V7Cr in I4/mmm, +1.5% biaxial strain in the (001) plane; HSE06 hybrid DFT (remark: without LO-TO splitting); highest-frequency Γ mode without LO–TO splitting 291 cm-1
CsH₄KRb₂ in P4/mmm; N12 (remark: without LO-TO splitting); highest-frequency Γ mode without LO–TO splitting 684 cm-1
NiSi₂Zr₂ in P4/mbm; DFT (PBEsol) (remark: without LO-TO splitting); highest-frequency Γ mode without LO–TO splitting 435 cm-1
Al₂AsIn₂N₃ in Cm; r2SCAN meta-GGA (remark: without LO-TO splitting); highest-frequency Γ mode without LO–TO splitting 677 cm-1